Formula, Space group, Case, Method, Remark, Strain normal to the (100) plane [%]
CoCu₃Al₃, Imm2, under biaxial strain of +1.5% in the (100) plane, DFT (PBEsol), doubtful, -1.451
Cu₂MnSn, Cmcm, under biaxial strain of -2.25% in the (100) plane, DFT (r2SCAN), -, 2.353
NiCuAl, I4mm, under biaxial strain of -1% in the (100) plane, DFT (PBEsol), doubtful, 2.180
GeSi₂O₆, C2, under biaxial strain of +1.5% in the (100) plane, DFT (PBE), -, -0.737
Nb2CN, Pm, -2% biaxial strain in the (100) plane, DFT (r2SCAN), -, 1.564
TaReSi, Ima2, under biaxial strain of +0.5% in the (100) plane, DFT (r2SCAN), -, -0.622
TaNbV2O10, Pm, -1.2% biaxial strain in the (100) plane, DFT (r2SCAN), -, 1.262
Ca₃LaGe₈, P4̄m2, under biaxial strain of +0.5% in the (100) plane, DFT (r2SCAN), doubtful, -0.936
Ru₂Rh, Cmcm, under biaxial strain of -3% in the (100) plane, DFT (r2SCAN), -, 2.421